Calculated properties

1. B2BrI5 in Pm, at 6 GPa: HSE06+D3 cell parameter a 6.338 angstrom, lattice parameter b 6.327 angstrom, unit-cell parameter c 6.364 angstrom, volumetric mass density 5.514 g/cm^3, mean nearest-neighbour distance 2.034 angstrom, shortest Br–neighbor distance in the first coordination shell 1.885 angstrom
2. InGa2Al3Sb6 in P3m1, at 2 GPa: PBEsol volume 28.8 Å³/atom
3. CsCl-type ZrZn: r²SCAN+SOC (remark: doubtful) mean Fermi velocity ⟨v_F⟩ 2.779 10⁵ m/s
4. CaCd2Zn2S5 in R3m: optB88-vdW orientationally averaged effective hole mass (harmonic average) 0.495 m_e
5. strontium pyroniobate (Sr2Nb2O7) in C2/m: PBEsol arithmetic mean of the Voigt and Reuss shear moduli 23.36 GPa, E_Hill 64.15 GPa, Hill-averaged Poisson ratio 0.373, v_L (polycrystal) 5.332 km/s, transverse sound velocity v_t of the polycrystalline aggregate 2.400 km/s
6. BaSr2Cd in I4/mmm: r2SCAN volume 46.9 Å³/atom
7. Ta2VCo2Ru in C2/m: r2SCAN volume 13.7 Å³/atom
8. InSb2 in P-3m1: r2SCAN volume 28.9 Å³/atom
9. Fr3ScF6 in I4/m: PET-MAD-S 1.6+D3(BJ) (machine-learned potential) formation energy -3.49 eV/atom
10. RbVOBr3Cl in P1: r2SCAN (remark: doubtful: it includes the strain energy of another functional's geometry) formation energy -1.67 eV/atom
11. RhCu2Al3 in P4/mmm: PBEsol lowest zone-center optical phonon frequency (negative if imaginary) 116.4 1/cm
12. GaAlB2N4 in R3m: r²SCAN+rVV10 orientationally averaged effective hole mass (harmonic average) 0.631 m_e
13. CuPN2 in I-42d, -1.6% biaxial strain in the (110) plane: r²SCAN+D3(BJ) (remark: without LO-TO splitting) highest Γ-point phonon frequency 1051 1/cm
14. Ca3SnSe4 in P4/mmm, at 0.5 GPa: vdW-DF3-opt1 volume 25.6 Å³/atom
15. Zr3InB in Pm-3m: PET-MAD-S 1.6 (machine-learned potential) formation energy -0.48 eV/atom
16. PdS2F in C2221: HSE06 formation energy -0.55 eV/atom
17. Sc3Ru2Cd in P4/mmm: HSE06 bulk modulus K 99 GPa
18. In4Ga2As3PSb2 in P1: PET-OMAD-S (machine-learned potential) arithmetic mean of the Voigt and Reuss shear moduli 25.34 GPa, E_Hill 65.55 GPa, maximum zone-centre vibrational frequency of the computational cell 327.7 1/cm, ΔH_mix relative to In2GaAs2Sb (Cm) and In2GaP2Sb (Cm) -1.045 meV per atom, Hill-averaged Poisson ratio 0.293, empirical-model Hv 3.827 GPa
19. Hf2ZrRh in P4/mmm: LDA formation energy -0.46 eV/atom
20. Ga4AlAs2Sb3 in Cm: r2SCAN cell parameter a 13.94 angstrom, lattice parameter b 4.214 angstrom, unit-cell parameter c 10.31 angstrom, volumetric mass density 5.173 g/cm^3, mean nearest-neighbour distance 2.537 angstrom, β (conventional cell) 119.6 °
21. Cr2Ta2C3 in C2/m: optB86b-vdW DOS near E_F (about ±0.2 eV) 0.487 states/eV per atom
22. Cu4PtAl5 in P4/mmm: r2SCAN volumetric mass density 7.303 g/cm^3, mean nearest-neighbour distance 2.575 angstrom, cell parameter a 3.046 angstrom, unit-cell parameter c 14.32 angstrom, average distance from the Cu site to its 14 nearest neighbors 2.748 angstrom
23. WMoCo2 in Cmmm: MACE-MPA-0 (machine-learned potential) formation energy 0.06 eV/atom
24. Sb6GaP3As4 in R3m, on the lattice of In6GaP3As4: r2SCAN DOS near E_F (about ±0.4 eV) 0.425 states/eV per atom
25. Na2LiAlI4 in I4/mmm: WC C13 6.78 GPa, C33 44.30 GPa, C44 5.67 GPa, Hill-averaged Poisson ratio 0.286, v_L (polycrystal) 2.878 km/s, transverse sound velocity v_t of the polycrystalline aggregate 1.577 km/s
26. Ca3LaAl8 in P3m1: MACE-MPA-0 (machine-learned potential) formation energy -0.37 eV/atom
27. RbCdClBr2 in P21/m, +1.5% biaxial strain in the (001) plane: HSE06 calculated E_g 4.26 eV
28. Ca2ZnC3N6 in C2/m, at 16 GPa: rev-vdW-DF2 volume 10.9 Å³/atom
29. Zr3PbO8 in C222: SevenNet-l3i5 (machine-learned potential) bulk modulus K 153 GPa
30. MgHfBi in P4/nmm: r²SCAN+SOC volume 23.8 Å³/atom
31. LaPd3Si in P4mm: vdW-DF3-opt1 volume 18.5 Å³/atom
32. Sm2CuAl in P4/mmm: r2SCAN DOS near E_F (about ±0.4 eV) 1.863 states/eV per atom, spin polarization near E_F 66.48 %, largest atomic spin magnetic moment 5.348 μ_B